First-principles data

formula, symmetry, system, method, remark, result, experiment
cubic Li2BeSi, "F-43m, no. 216", -, PET-OMat-S (machine-learned potential), -, E_f -0.17 eV/atom, -
monoclinic CaMg3Se4, "Cm, no. 8", under 2 GPa pressure, HSEsol, -, calculated lowest direct band-gap energy E_dir 2.715 eV, -
tetragonal LaY2In, "P4/mmm, no. 123", -, HSE12s, -, elastic stiffness coefficient c13 31.11 GPa; elastic stiffness coefficient c33 48.01 GPa; elastic stiffness coefficient c44 41.39 GPa; Poisson's ratio (Voigt–Reuss–Hill average) 0.242; polycrystalline longitudinal elastic wave velocity vl 3.537 km s⁻¹; isotropic aggregate VS 2.063 km s⁻¹, -
cubic TiV3, "Fm-3m, no. 225", -, WC, -, "near-Fermi-level density of states (DOS, window half-width ≈ 0.2 eV) 1.990 states/eV per atom; mean magnitude of the group velocity on the Fermi surface 3.229 10⁵ m/s", -
monoclinic YIn4GaN6, "C2/m, no. 12", -, r²SCAN, -, cell volume per atom 12.5 Å³/atom, -
orthorhombic RbBa2TaO5, "Immm, no. 71", -1.6% biaxial strain parallel to (010), r²SCAN, doubtful: two programs disagree under PBEsol, static dielectric constant ε0 22.8, -
ZnTe, -, -, r²SCAN+D3(BJ)-ATM, -, calculated electronic band gap 1.86 eV, band gap = 2.26 eV (298 K)
orthorhombic V6Mo3Ti2Cr, "Immm, no. 71", -, PET-OMat-S (machine-learned potential), -, cell volume per atom 14.3 Å³/atom, -